transition-state theory on HSE06-D3(BJ)//r²SCAN+rVV10 predicts that the reaction [C2H3O2]* + MoOF4 → F* + [C2H3O2]MoOF3 at a full inhibitor layer of acetic acid (bound by AcOH + OH* → C2H3O2* + H2O; 3.4 per nm²), less one molecule per cell, on amorphous SiO2 surface bearing 4.1 OH groups per nm² (1.45 nm² slab cell, gas phase at 10 Pa) (remark: not checked against measurements; from a constrained structure, not a true saddle; one patch of a glass that a learned potential made; the slab has a lower form; with estimated vibrations) has an Arrhenius parameter E_a for the rate constant from the adsorbed state at 400 °C of 0.78 eV, a log10 of the first-order rate constant for reaction of the adsorbed species, in s⁻¹, at 400 °C of 7.4, a log k_b (base 10, backward reaction, s⁻¹) at 400 °C of 7.7 and a log10 of the reactive sticking coefficient at 400 °C of -3.2.
transition-state theory on ωB97M-V//r²SCAN+rVV10 gives the reaction [C5H7O2]* + Ru(tmm)(CO)3 → [C5H7O2]Ru(tmm)(CO)2* + CO (Ru(tmm)(CO)3 = tricarbonyl(trimethylenemethane)ruthenium) at a full inhibitor layer of acetylacetone (enol) (bound by Hacac + NH2* → C5H7O2* + NH3; 3.4 per nm²), less one molecule per cell, on a-Si3N4 slab terminated by NH2 (4.3 nm⁻²) and NH (4.3 nm⁻²) (1.16 nm² slab cell, gas phase at 10 Pa) (remark: not checked against measurements; an unconfirmed saddle; its edge-sharing tetrahedra may be unusually reactive; one patch of a glass that a learned potential made; the slab has a lower form; with estimated vibrations) an Arrhenius parameter E_a for the rate constant from the adsorbed state at 250 °C of 1.79 eV, a log10 of the first-order rate constant for reaction of the adsorbed species, in s⁻¹, at 250 °C of -3.8, a log k_b (base 10, backward reaction, s⁻¹) at 250 °C of 5.4 and a log10 of the reactive sticking coefficient at 250 °C of -15.6.
transition-state theory on rev-vdW-DF2//r²SCAN+rVV10 gives the reaction O-H* + MoO2Br2 → O-MoO2Br* + HBr at a full inhibitor layer of bis(dimethylamino)dimethylsilane (bound by SiMe2(NMe2)2 + H* → SiC4H12N* + C2H7N; 1.8 per nm²) on amorphous Al2O3 with 7.2 OH per nm² (1.11 nm² cell, gas at 10 Pa) (remark: not checked against measurements; an unconfirmed saddle; one patch of a glass that a learned potential made; the slab has a lower form; with estimated vibrations) an Arrhenius parameter E_a for the rate constant from the adsorbed state at 400 °C of 0.87 eV, a log10 of the first-order rate constant for reaction of the adsorbed species, in s⁻¹, at 400 °C of 6.7 and a log10 of the reactive sticking coefficient at 400 °C of -3.7.